According to DFT-r2SCAN, Nb5Bi2 [I4/mmm] has an average volume per atom of 22.2 Å3/atom. According to DFT-r2SCAN, BaO₉PbSi₃ [P6̄c2, no. 188] has an average volume per atom of 14.5 Å3/atom. At the DFT-r2SCAN level, Al₂₂Ca₃N₂₄ [P3̄m1, no. 164] shows an average volume per atom of 11.1 Å3/atom. According to DFT-r2SCAN, BiCl₄Fe [Pban, no. 50] has an average volume per atom of 31.6 Å3/atom. At the DFT-r2SCAN level, Al₃MnTa₂ [R3̄m, no. 166] shows an average volume per atom of 15.2 Å3/atom. At the DFT-r2SCAN level, CaO₃Sr₂ [P3̄m1, no. 164] shows an average volume per atom of 16.0 Å3/atom. At the r2SCAN+rVV10 level, Ca₇Ge₂S₆ [R3̄m, no. 166] shows an average volume per atom of 23.0 Å3/atom. According to DFT-r2SCAN, BiLa₂LiO₆ [P2₁/c, no. 14] has an average volume per atom of 13.7 Å3/atom.